| Crystal | Space group | System | Functional | Calculated E_gap [eV] | expt. |
|---|---|---|---|---|---|
| InGaSe2 | C2/m | sheet, 1 layer | HSE06+D3 | 2.46 | - |
| CeNi2Si2 | I4/mmm | - | HISS | 0.00 | band gap = 0 eV (a metal, no gap) |